First-principles data

According to hybrid DFT (HSE06), LiRh2Zr in P4/mmm has an elastic modulus C13 of 131.3 GPa, an elastic modulus C33 of 233.5 GPa, an elastic modulus C44 of 67.81 GPa, a Poisson's ratio (Hill) of 0.320, a polycrystalline P-wave velocity of 5.274 km/s and a S-wave velocity of the polycrystalline material of 2.715 km/s.
At the r2SCAN+rVV10 level, MnPd5 in P-62m (remark: not the ground state) shows a magnetization M of 0.93 μB per atom.
At the vdW-DF2 level, Na2PbOTe in P4/mmm (remark: without LO-TO splitting) shows a highest optical phonon frequency at Γ of 257 cm⁻¹.
In experiments on Ga0.5Al0.5N (alloy, wurtzite, P63mc), the hole mobility is 2.7 cm²/(V s) (film, 2.2e+17 carriers per cm³, p-type, Mg-doped, on AlN/sapphire template). At the PBEsol on HSE06 bands+SOC level, ordered Ga0.5Al0.5N in I-42d (+2.4% (100) biaxial strain) (remark: doubtful) shows an average hole mobility in the strained plane at 300 K of 63.32 cm²/(V s).